an isolated pair of neutral Cl and W atoms, lowest electronic state found by scalar-relativistic r2SCAN -> energy of the next electron configuration found above the lowest (0.4 Å apart) 0.17 eV, energy of the next electron configuration found above the lowest (0.45 Å apart) 0.41 eV, energy of the next electron configuration found above the lowest (0.5 Å apart) 0.16 eV, energy of the next electron configuration found above the lowest (0.6 Å apart) 0.60 eV, energy of the next electron configuration found above the lowest (0.7 Å apart) 0.90 eV, energy of the next electron configuration found above the lowest (0.8 Å apart) 0.30 eV
the aqueous cleavage of the Ge-Si bond of Ge(OH)2F-SiH3 (a cluster model of SiGe) by water, 3 further explicit waters, in pure water, associative path by LC-ωPBE-D3(BJ)/SMD//B3LYP-D4 (remark: this method missed its lab check) -> Gibbs energy of the reactant complex relative to the separated reactants (25 °C) 16.0 kJ/mol, Gibbs energy of the first transition state relative to the separated reactants (Ge-O forms and 2 H transfers, 25 °C) 53.9 kJ/mol, Gibbs energy of the first intermediate relative to the separated reactants (adduct, 25 °C) 54.9 kJ/mol, Gibbs energy of the second intermediate relative to the separated reactants (with the bond broken and a new group on the center, 25 °C) 188.2 kJ/mol, Gibbs energy of the third transition state relative to the separated reactants (2 H transfers, 25 °C) 194.3 kJ/mol, Gibbs energy of the product complex relative to the separated reactants (25 °C) 11.2 kJ/mol
Al(111) with 3.6×10¹⁴ cm⁻² Br adsorbed on the terrace, etch step *AlBr + *Br → AlBr2(g) (the Al is an adatom, and takes Br from the terrace), 1.10 nm² supercell by rev-vdW-DF2//r2SCAN+rVV10 (remark: not checked against measurements; another form of the site takes a further ligand with no barrier) -> reaction energy (to the adsorbed products, before desorption) -0.38 eV
a single Mo adatom on Cu(100) under 3% of biaxial tension by transition-state theory on r2SCAN+rVV10 (remark: not checked against measurements; the prefactor is assumed, and may be tenfold off) -> rate per path of exchange with a surface atom (25 °C) 130 s⁻¹, rate per path of exchange with a surface atom (100 °C) 15000 s⁻¹, rate per path of exchange with a surface atom (250 °C) 3.6e+06 s⁻¹, rate per path of exchange with a surface atom (400 °C) 7.3e+07 s⁻¹
the reaction AlBrI* → AlI* + Br* on Al-terminated Al3Ti(110) by optB88-vdW//rev-vdW-DF2 (remark: this method puts whole depositions too far uphill) -> reaction energy (each species adsorbed separately) 0.34 eV
one Sc atom on free-standing monolayer 1H-WSe2 with one W vacancy, where it lands from above by r2SCAN+rVV10 -> Bader charge of Sc 1.63 e, Hirshfeld moment of Sc 0.07 μB, net spin moment 3 μB, shortest Sc-Se distance 2.44 Å
reaction Ni(acac)2(g) + 2/3 Si3H8(g) → NiSi2(s) + 2 CH3C(O)CHCCH2(g) + 5/3 H2(g) + 2 H2O(g), acac: acetylacetonate by ωB97M-V with measured sublimation enthalpies and rev-vdW-DF2's formation energy of the solid (remark: this method missed its lab check) -> reaction enthalpy at 298 K 1.34 eV
the gas-phase reaction [HfH4]2 → 2 HfH4 by PBE0-D3(BJ) (remark: not checked against measurements) -> dissociation enthalpy at 298 K 171.5 kJ/mol, reaction entropy at 298 K and 1 bar 127 J/(mol K)
near-surface diffusion of atomic N into the W(110) slab, 1.8 N atoms/nm², from the lowest-energy site within 2.15 Å below the surface to the lowest-energy site at a depth of 2.15–4.3 Å by RPBE on rescaled rev-vdW-DF2 geometries -> overall barrier (without zero-point energy) 1.64 eV
vacancy-compensated Sc-doped Hf<sub>0.5</sub>Zr<sub>0.5</sub>O<sub>2</sub> in the antipolar Pbca structure, 6.25% Sc on cation sites, 1.56% V_O on O sites, film constrained in plane to the (111) net of the polar phase, biaxially strained by +3%, own lowest-energy orientation, alloy modeled by one Hf<sub>15</sub>Zr<sub>15</sub>Sc<sub>2</sub>O<sub>63</sub> SQS by HSE06 on r2SCAN+rVV10 geometries (remark: not checked against measurements) -> energy relative to the polar Pca21 film 7.7 meV per formula unit
amorphous HfSiO<sub>4</sub> network, one Ar atom, TS at one cell's bottleneck, 3 Hf/4 Si/7 O ring, center 1.53 Å from nearest undisplaced glass atom, min. contact Ar–O 2.58 Å by r2SCAN+rVV10 (remark: a learned potential made the glass) -> harmonic wavenumber of the guest with the glass held still (highest mode) 280 cm-1, harmonic wavenumber of the guest with the glass held still (2nd highest mode) 120 cm-1
amorphous gallium zinc oxide with an atomic Ga:Zn ratio of 2:1, Zn atom (neighbours O at 1.90, 1.94, 1.99 and 2.03 Å; nearest metal Ga at 3.04 Å; 2.77 Å from the defect) at interstitial H (charge 0; as H on metal; nearest metals Zn at 1.7 Å, Zn at 2.8 Å, Ga at 3.2 Å, Ga at 3.3 Å and Ga at 3.4 Å) by LAK on r2SCAN geometries (remark: a learned potential made the glass; this form is never the stable one in HSE06) -> net s spin on the atom (in its PAW sphere) -0.003 electrons, net p spin on the atom (in its PAW sphere) -0.003 electrons, net d spin on the atom (in its PAW sphere) 0.003 electrons
the gas-phase reaction Ga(acac)3 → Ga(acac)2 + acac, acac: acetylacetonato by a collision-limit estimate on r2SCAN-D4//PBE0-D3(BJ) (remark: not checked against measurements; the program warned about an electronic state) -> log10 of an upper bound on the high-pressure rate constant in s⁻¹ (200 °C) -20.1, log10 of an upper bound on the high-pressure rate constant in s⁻¹ (300 °C) -12.9, log10 of an upper bound on the high-pressure rate constant in s⁻¹ (400 °C) -7.8
monoclinic HfO<sub>2</sub>, F interstitial next to a N atom occupying an O lattice site, charge -1, spin 1/2, on the O site with 3 Hf at a mean 2.08 Å, about C1 symmetry, nucleus: O with 4 Hf at 2.12 to 2.29 Å, 2.65 Å from the atom with the most spin by DD-PBE0 on HSE06 geometries (remark: this charge is never the stable one) -> isotropic ¹⁷O hyperfine coupling a -12.8 MHz, axial ¹⁷O hyperfine coupling b (A∥ = a + 2b) -3.78 MHz, quadrupole coupling eQVzz/h of ¹⁷O -0.86 MHz, net spin on the atom (in its Voronoi cell) 0.022 electrons
gaseous (tert-butyl)arsine (AsH2(tBu)), As atom (bonded to 2 H and C), isolated molecule by HSE06 ΔSCF on r2SCAN+rVV10 geometries (remark: its lab check passed, but lacked some of these elements; its calibration, in a metal, may not carry over) -> core-level As 3d5/2 binding energy (from the vacuum level, calibrated to one measured line) 47.96 eV
bare Rh(111), surface Rh atom (bonded to H and 9 Rh; level with the adsorbate-free surface's top heavy atom; one of 2 alike) beside reacted SiH(NMe2)3 (split into C6H18N3Si (on Rh) and H (on Rh)), coverage 1.01 per nm² by RPBE ΔSCF on r2SCAN+rVV10 geometries (remark: its lab check passed, but had no case like this; other products may be lower) -> core-level Rh 3d5/2 binding energy (from the Fermi level, calibrated to one measured line) 306.74 eV, core-level Rh 3d5/2 binding-energy shift (relative to the substrate's own line) -0.48 eV
a-InGaZnO (In:Ga:Zn = 3:1:2), O atom (bonded to 3 In; to 4 In without the defect; 3.98 Å from the defect) at an O vacancy holding two H (charge 0; as two H on metals; the missing O was bonded to 1 In, 1 Ga and 2 Zn; nearest metals Zn at 1.9 Å, Ga at 1.9 Å, Zn at 2.2 Å, In at 2.8 Å and Ga at 3.4 Å) by DFT (r2SCAN) (remark: not checked against measurements; a learned potential made the glass; with the core hole its sign may differ) -> initial-state O 1s binding-energy shift (relative to its element's mean in the defect-free film) -0.23 eV, initial-state O 1s binding-energy shift (relative to the same atom without the defect) -0.43 eV
Σ35 (513)[11-2] symmetric tilt grain boundary in bcc Ta by LAK + Landauer transport (remark: the same calculation in r2SCAN missed its lab check; may depend on the cell's size) -> specific resistance 1.09 fΩ m², mean electron reflection probability 64.1 %, Landauer conductance per area 0.5906 ×10¹⁵ S/m²
atomic H on the Ir(111) surface, the most weakly bound atom of an adsorbed layer of 15.5 H atoms/nm² (9 per cell), with the others left on the surface, most stable site by rev-vdW-DF2 -> largest displacement of a host atom (in the cell, from all its H atoms together) 0.09 Å, strain energy of the host lattice (in the cell, from all its H atoms together) 0.15 eV
the gas-phase reaction Cu(NMe2) → CuH + MeN=CH2 by PBE0-D3(BJ) (remark: not checked against measurements) -> reaction enthalpy at 298 K 71.7 kJ/mol, reaction entropy at 298 K and 1 bar 142 J/(mol K)
hydroxylated (001) surface of anatase TiO<sub>2</sub> with 4.7 terminal OH groups per nm², surface O atom (bonded to H and Ti, and to Ti of the adsorbate; 0.3 Å above the adsorbate-free surface's top heavy atom) beside the adsorbed product of the step O-H* + O-Ti(NMe2)3* → (O)2Ti(NMe2)2* + HNMe2 (earlier: Ti(NMe2)4 binds at O-H and loses NMe2 as HNMe2), adsorbed at an areal density of 0.78/nm² by PBEsol ΔSCF on r2SCAN+rVV10 geometries (remark: its lab check passed, but had no case like this; the real surface's full reconstruction is left out; the product may have lower forms) -> core-level O 1s binding energy (from the vacuum level of the adsorbate-free surface, calibrated to one measured line) 537.33 eV, core-level O 1s binding-energy shift (relative to the substrate's own line) 1.65 eV
vacant oxygen site near the boundary between the Al<sub>2</sub>O<sub>3</sub> overlayer and gallium-terminated GaAs(001), 2.5 Å into the amorphous Al2O3 from interface 1, the upper cation-terminated (001) face of GaAs against Al2O3, total charge +1, reaction: H in the O vacancy → the vacancy + H on a nearby anion by HSE06 + transition-state theory with a kT/h prefactor (remark: one path at one site in one model; not checked against measurements) -> log10 of the zero-point-corrected forward rate per second (at 125 °C) -10.5, log10 of the zero-point-corrected forward rate per second (at 400 °C) -0.7
gas-phase reaction CoCp(CO)(NCMe) → CoCp(CO) + MeCN, NCMe: acetonitrile by ωB97M(2)//PBE0-D3(BJ) (remark: this method missed its lab check; far from the other functionals; a ground state's spin is unsure) -> bond dissociation enthalpy at 298 K 184.2 kJ/mol
the reaction cyclo[CH(SiI)CHCHCHCH]* → cyclo[CH(Si)CHCHCHCH]* + I* on PtSi(011) by non-spin-polarized r2SCAN+rVV10//rev-vdW-DF2 in VASP (remark: the same calculation in rev-vdW-DF2 missed its lab check; these minima needn't be the lowest) -> forward barrier from the local minimum just before the transition state 0.057 eV, reverse barrier from the local minimum just after the transition state 0.469 eV